First-principles data

Sr4Pt3P in Pmm2, Hf substituting for Sr (next to 4 P and 3 Pt), 1 in 16
functional: PBEsol
ΔE$_{sub}$: 0.8 eV

tetragonal VPd$_{3}$Cu$_{2}$ in P4/mmm, #123
functional: r2SCAN+SOC
ΔH$_{f}$: -0.2 eV atom⁻¹

tetragonal Sc$_{4}$ZrNi$_{5}$ in P4/mmm, #123
functional: PBEsol
C$_{33}$: 195.1 GPa
C$_{44}$: 49.53 GPa
ν$_{H}$: 0.323
aggregate compressional wave velocity V$_{P}$: 5.476 km s⁻¹
transverse elastic wave velocity in the polycrystal: 2.802 km s⁻¹
Debye characteristic temperature from elastic data: 375.9 K

orthorhombic RbSnCl$_{3}$(010) surface in Amm2, #38, 19.0 Å film
functional: HSE06
remark: doubtful: the cells may differ in a second way, such as a distortion that only some of them made, so their differences needn't come from the stated change
E$_{vac}$ − E$_{CBM}$: 2.8 eV

trigonal YAlSi in P31m, #157, neutral $\mathrm{V_{Y}}$ defect, 54-atom cell, from the pure elements
functional: PET-OMAD-S (machine-learned potential)
formation energy E$_{f}$: 2.8 eV

cubic IrIn$_{2}$ in Fm-3m, #225, neutral $\mathrm{In_{i}}$ defect, 24-atom cell, Ir-rich
functional: r²SCAN
formation energy E$_{f}$: 1.4 eV

tetragonal Y$_{2}$ScAs$_{2}$ in P4/mbm, #127, neutral $\mathrm{As_{i}}$ defect, 30-atom cell, from the pure elements
functional: AM05
remark: doubtful: it includes the strain energy of another functional's geometry
formation energy E$_{f}$: -1.5 eV

monoclinic Cs$_{2}$Tl$_{3}$I$_{4}$Br in C2/m, #12
functional: PET-MAD-S 1.6+D3(BJ) (machine-learned potential)
average volume per atom: 46 Å³/atom

monoclinic SnTe$_{5}$(100) surface in P2/m, #10, 11.0 Å film
functional: r²SCAN
electronic DOS in a window of about ±0.2 eV centered on the Fermi energy: 0.658 states/eV per atom

ScRu6P4 in P-6m2, neutral Ru vacancy (4-fold site), 33-atom cell, from the pure elements
functional: HSE06
remark: doubtful: it includes the strain energy of another functional's geometry
formation energy E$_{f}$: 1.9 eV

cubic Ta$_{3}$Pd in Pm-3n, #223
functional: r²SCAN
remark: doubtful: the average over energy may be far from the value at the Fermi level itself, and can even change the other way
electronic DOS in a window of about ±0.4 eV centered on the Fermi energy: 0.956 states/eV per atom

antifluorite Li$_{2}$S(110) surface, 4.0 Å film
functional: r²SCAN
valence band maximum below the vacuum level: 5.5 eV

trigonal ordered Rb$_{0.5}$K$_{2.5}$As(11-20) surface in P3m1, #156, 14.4 Å film
functional: mBEEF
calculated minimum direct band gap: 0.213 eV

tetragonal Pt$_{4}$Ni$_{3}$Ga(100) surface in I4/mmm, #139, 7.7 Å film
functional: r²SCAN
remark: doubtful
surface formation energy: 2.1 J/m2

Ag12In6Sn in R-3
functional: r²SCAN
electronic DOS in a window of about ±0.4 eV centered on the Fermi energy: 0.312 states/eV per atom

Li4CuNCl2 in Immm, (010) surface, 14.7 Å film
functional: r²SCAN
valence band maximum below the vacuum level: 1.6 eV

trigonal Ba$_{2}$AlGa$_{3}$O$_{8}$ in P3, #143
functional: SOGGA11
remark: doubtful
direction-averaged hole mass m$_{h}$ (harmonic mean): 3.211 m_e

monoclinic Sc$_{3}$PTe(010) surface in P2$_{1}$/m, #11, 7.8 Å film
functional: PET-MAD-S 1.6 (machine-learned potential)
surface formation energy: 1.3 J/m2

monoclinic Li$_{2}$B$_{2}$SeS$_{3}$ in C2, #5
functional: HSE06
ΔH$_{mix}$ relative to LiBSe$_{2}$ (I-42d) and LiBS$_{2}$ (I-42d): 3.076 meV atom⁻¹
direction-averaged hole mass m$_{h}$ (harmonic mean): 0.447 m_e

trigonal VCo$_{2}$NiSi$_{5}$(11-20) surface in P3m1, #156, 5.6 Å film
functional: HSE06
remark: doubtful: the cells may differ in a second way, such as a distortion that only some of them made, so their differences needn't come from the stated change
work function φ: 4.9 eV

orthorhombic CsHg$_{2}$InTe$_{4}$ in I222, #23, neutral $\mathrm{V_{Cs}}$ defect, 32-atom cell, from the pure elements
functional: PET-OMat-S (machine-learned potential)
formation energy E$_{f}$: 3.1 eV

LaCuO3 in R-3c, Ba substituting for La, 1 in 8
functional: r²SCAN
electronic DOS in a window of about ±0.4 eV centered on the Fermi energy: 0.218 states/eV per atom

tetragonal Y$_{2}$Cu$_{7}$Al in P-4m2, #115, neutral $\mathrm{V_{Cu}}$ defect (site 2 of 5), 40-atom cell
functional: LDA
electronic DOS in a window of about ±0.4 eV centered on the Fermi energy: 0.524 states/eV per atom

monoclinic La$_{2}$Sn$_{5}$ in P2/m, #10, neutral $\mathrm{V_{Sn}}$ defect (site 2 of 6), 28-atom cell, La-rich
functional: PBEsol
formation energy E$_{f}$: 0.3 eV

ADP (H$_{6}$PNO$_{4}$) in I-42d, #122
functional: HSE06
calculated largest E$_{g}$ near the Fermi energy: 7.519 eV
calculated energy gap between occupied and unoccupied states: 7.519 eV
measured: optical gap = 6.8 eV (approximate one-photon absorption edge)

rhombohedral Sc$_{8}$SiAs$_{3}$Te$_{4}$ in R-3m, #166, neutral $\mathrm{Si_{Te}}$ defect (site 2 of 2), 32-atom cell, from the pure elements
functional: r2SCAN+SOC
remark: doubtful: it includes the strain energy of another functional's geometry
formation energy E$_{f}$: 1.6 eV

trigonal Hf$_{3}$NbAl$_{2}$(11-20) surface in P-3m1, #164, 9.5 Å film
functional: r2SCAN+D3(BJ)
work function φ: 4.4 eV

monoclinic Ti$_{2}$CdAu in P2$_{1}$/m, #11
functional: LDA
calculated bandgap energy: 0.0 eV

MoTe$_{2}$, $\mathrm{Al_{Mo}}$ defect in a sheet, 25% Al
functional: optB86b-vdW
calculated largest E$_{g}$ near the Fermi energy: 0.350 eV
calculated energy gap between occupied and unoccupied states: 0.000 eV

tetragonal La$_{2}$FeAlO$_{6}$(100) surface in I4/m, #87, 8.1 Å film
functional: PBEsol
remark: not the ground state
surface formation energy: 1.1 J/m2

SnGe3O4 in P1
functional: rev-vdW-DF2
average volume per atom: 17 Å³/atom

trigonal MgZn$_{3}$SSe$_{3}$ in P3m1, #156, neutral $\mathrm{V_{Zn}}$ defect (next to 4 Se), 32-atom cell
functional: SCAN+rVV10
calculated largest E$_{g}$ near the Fermi energy: 2.029 eV
calculated energy gap between occupied and unoccupied states: 0.000 eV